DFT results

hydrogen-terminated silicon (100)-(2×1) with singly capped dimer atoms, modified by adding 0.8 × 10¹⁴ cm⁻² of HCl, recoil ejection of SiH2 from the surface, COM kick to SiH2 along the outward normal, 2 Si-Si bonds to slab, group's Si at depth 1.78 Å from topmost atom, A_cell = 1.18 nm², T = 0 K
functional: r2SCAN molecular dynamics
remark: this method missed its lab check on differences between elements' cohesive energies; the threshold for a recoil of one of its atoms alone could be quite different
threshold energy for recoil ejection: 6.27 eV
ratio of the recoil energy threshold to the removal energy with atoms held fixed: 1.23

α-cristobalite SiO2(101) with 4.9 single silanols per nm², recoil ejection of O from the surface, O atom 1.50 Å below the topmost atom, with 2 O-Si bonds to the surface, recoil along the outward surface normal, 1.63 nm² cell, 0 K
functional: r2SCAN molecular dynamics
remark: not checked against measurements
threshold energy for recoil ejection: 11.9 eV
ratio of the recoil energy threshold to the removal energy with atoms held fixed: 1.24

hydrogen-terminated Si0.5Ge0.5 (100) in the 2×1 reconstruction with singly capped dimer atoms, recoil ejection of SiH from the surface, kick 25° from the outward normal at a random open azimuth to the group SiH as a whole, which has 3 Si-Ge bonds to the surface and whose Si lies 1.47 Å below the highest atom, 1.22 nm² cell at 0 K
functional: r2SCAN molecular dynamics
remark: not checked against measurements
threshold energy for recoil ejection: 7.88 eV
ratio of the recoil energy threshold to the removal energy with atoms held fixed: 1.21

clean m-ZrO2(-111), recoil ejection of O from the surface, primary knock-on atom O in the topmost position, 2 O–Zr bonds to the slab, directed along the normal toward vacuum, 1.33 nm² cell, 0 K
functional: r2SCAN molecular dynamics
remark: not checked against measurements
threshold energy for recoil ejection: 10.3 eV
ratio of the recoil energy threshold to the removal energy with atoms held fixed: 1.09